compound	space group	system	measured	method	remark	result
I1 Sb1 Zn1	Cmcm, orthorhombic	two-dimensional structure, 2L	-	LDA	-	ionization energy 4.97 eV
Ba1 In1 Mg1 Sr1(110) slab	F$\bar{4}$3m, cubic	thickness t = 5.8 Å	-	vdW-DF	-	density of states within about 0.2 eV of the Fermi level 0.877 states/eV per atom
TaPd2Cu	P4/mmm	(110) surface, 8.0 Å film	-	rMS-RPBEl	doubtful	density of states within about 0.2 eV of the Fermi level 0.735 states/eV per atom
As1 S3 Sc4	I4/mmm, tetragonal	neutral V$_{Sc}$ defect (next to 1 As and 5 S), 32 atoms/cell	-	PBEsol	-	density of states within about 0.4 eV of the Fermi level 0.404 states/eV per atom
As2 In7 N2 P3	Cm, monoclinic	Sn$_{As}$ defect (site 1 of 2), x_Sn = 16.7%	-	r2SCAN	-	lattice constant a 13.41 Å; lattice constant b 4.002 Å; lattice constant c 12.17 Å; mean distance from the doped site to its 4 nearest neighbours 2.746 Å; change in volume per atom 1.039 %
Mo1 Ni5(10$\bar{1}$0) slab	P$\bar{6}$2m, hexagonal	thickness t = 11.3 Å	-	r2SCAN+rVV10	-	work function 4.87 eV
Al2 C1 Fe2 La2	C2/m, monoclinic	Lu$_{La}$ defect, 1-in-8 replacement	-	r2SCAN	-	lattice constant a 11.18 Å; lattice constant b 4.156 Å; lattice constant c 7.398 Å; mean distance from the doped site to its 2 nearest neighbours 2.583 Å; change in volume per atom -2.378 %
Ge2 Li4 N6 Sr3	C2/m, monoclinic	C$_{N}$ defect (5-fold site), 1-in-18 replacement	-	PBEsol+D3(BJ)	-	net spin moment of the cell 1 μB; largest spin moment on one atom 0.278 μB
Rb2TeSe2	Cmc21	(110) surface, 6.3 Å film	-	r2SCAN	-	ionization energy 3.83 eV
Cr1 Ni5 Zn4(110) slab	P4/mmm, tetragonal	thickness t = 5.5 Å	-	PBEsol	doubtful	spin polarisation near the Fermi level 13.28 %; largest spin moment on one atom 2.515 μB
In3 Ni2	P$\bar{3}$m1, trigonal	Ta$_{In}$ defect (6-fold site), 1-in-18 replacement	-	optB88-vdW	doubtful: it includes the strain energy of another functional's geometry	substitution energy 0.74 eV
As4 Co2 Pd2 Ti3	Pm, monoclinic	-	-	LDA	-	density of states within about 0.4 eV of the Fermi level 0.686 states/eV per atom
Au1 Ni6 Zn5	P2/m, monoclinic	-	-	MACE-MPA-0 (machine-learned potential)	without LO-TO splitting	highest zone-center phonon frequency 236 cm-1
Cd2 Hg1 Se2 Te1(100) slab	Imm2, orthorhombic	thickness t = 11.0 Å	-	PET-OMAD-S (machine-learned potential)	-	surface energy 0.25 J/m2
Ga6PAs5	Pmm2	In substituting for Ga (site 1 of 4), 1 in 24	-	r2SCAN	-	lattice constant a 3.993 Å; lattice constant b 11.99 Å; lattice constant c 5.644 Å; mean distance from the doped site to its 4 nearest neighbours 2.578 Å; change in volume per atom 0.986 %
Pt1 S1 Se3 Zr1	Cm, monoclinic	two-dimensional structure, 1 layer thick	-	sX-LDA	-	calculated band gap 0.89 eV
Br4 Ni1 Tl2	P4/mmm, tetragonal	-	-	r2SCAN+rVV10	-	calculated band gap 0.57 eV
A15 Mo3Pt	Pm-3n	Fe substituting for Pt, 1 in 8	-	r2SCAN	-	density of states within about 0.4 eV of the Fermi level 0.916 states/eV per atom; spin polarisation near the Fermi level -1.29 %; net spin moment of the cell 3.528 μB; largest spin moment on one atom 2.880 μB
Al3 Co4 Ni1(11$\bar{2}$0) slab	R3m, rhombohedral	thickness t = 5.2 Å	-	PET-OMat-S (machine-learned potential)	-	surface energy 1.72 J/m2
As2 Ga6 N1 P3	P1, triclinic	neutral V$_{As}$ defect (site 1 of 2), 24-atom simulation cell, with respect to the elemental phases	-	vdW-DF-cx	doubtful: it includes the strain energy of another functional's geometry	formation energy 1.84 eV
Cl1 Na1 O2(100) slab	C2/c, monoclinic	thickness t = 5.8 Å	-	HSE06	-	calculated smallest direct gap 4.963 eV
Al2 As1 In1 P2	P6$_{3}$mc, hexagonal	Ge$_{As}$ defect, 1-in-8 replacement	-	LDA	doubtful: the moment doesn't fit the electron count, so bands are partly filled on this k-mesh	net spin moment of the cell 0.552 μB; largest spin moment on one atom 0.196 μB
chalcopyrite ZnSnP$_{2}$	I$\bar{4}$2d, tetragonal	Ni$_{Zn}$ defect, 1-in-8 replacement	undoped ZnSnP2 (I-42d): band gap 1.45 eV (298 K)	PBEsol	doubtful: the moment doesn't fit the electron count, so bands are partly filled on this k-mesh	calculated widest gap near the Fermi level 0.398 eV; calculated gap between filled and empty levels 0.000 eV
Pb3 S1 Se3 Sn1(010) slab	Cm, monoclinic	thickness t = 8.5 Å	-	HSE12+SOC	-	calculated smallest direct gap 1.612 eV
La1 Nb1 O4(010) slab	P2/c, monoclinic	thickness t = 17.0 Å	-	SevenNet-0 (machine-learned potential)	-	surface energy 0.78 J/m2
tetragonal Mg$_{2}$TiO$_{4}$	-	Mo$_{Ti}$ defect, 1-in-4 replacement	-	HLE16	-	net spin moment of the cell 2.001 μB; largest spin moment on one atom 1.905 μB
B1 W1	C2/c, monoclinic	-	-	HSEsol	-	density of states within about 0.4 eV of the Fermi level 0.298 states/eV per atom
Pd1 Ti1	-	(100) slab, approx. thickness 11 Å, Ni instead of the outermost Pd	-	MS-B86bl	-	work function 3.85 eV
Ge2 Li4 O3 S3	P1, triclinic	-	-	SevenNet-l3i5+D3(BJ) (machine-learned potential)	doubtful: it includes the strain energy of another functional's geometry	energy of mixing from Li2GeO3 and Li2GeS3 in the Imm2 structure 117.1 meV/atom
Ir3 Nb1	P6$_{3}$/mmc, hexagonal	-	-	r2SCAN+SOC	-	formation energy -0.67 eV/atom
Pd1 Pt2 Rh1 Sc4	R$\bar{3}$m, rhombohedral	neutral V$_{Sc}$ defect (next to 3 Pd, 4 Pt and 1 Rh), 32-atom simulation cell, with respect to the elemental phases	-	r2SCAN	-	formation energy 2.79 eV
Al13 Mg3	Amm2, orthorhombic	neutral V$_{Al}$ defect (site 7 of 7), supercell of 32 atoms, under magnesium-rich conditions	-	PET-OMat-S (machine-learned potential)	-	formation energy 0.65 eV